Simulation summary

crystal, space group, theory, transverse elastic wave velocity in the polycrystal [km s⁻¹], Θ_D (elastic) [K]
Fr2CuAgO4, Amm2, PBEsol+U, 1.335, 155.6
Ni₈Sn, I4/mmm, PBEsol, 2.947, 438.4
AsGa₆N₂Sb₃, P1, PET-OMAD-S (machine-learned potential), 2.588, 312.9
CGeSi₆Sn₄, C2, PET-OMat-S (machine-learned potential), 2.990, 347.1
AuBa₂Cu, P6₃/mmc, HSE06, 1.186, 116.2
ordered Mg₀.₂₅Cd₀.₇₅Te₀.₂₅S₀.₇₅, Cm, PET-MAD-S 1.6 (machine-learned potential), 1.883, 210.8
Bi₃In₂SbTe₂, P1, PET-OMat-S (machine-learned potential), 1.296, 132.0
Br₆MgMo, R3̄, r2SCAN, 2.012, 220.1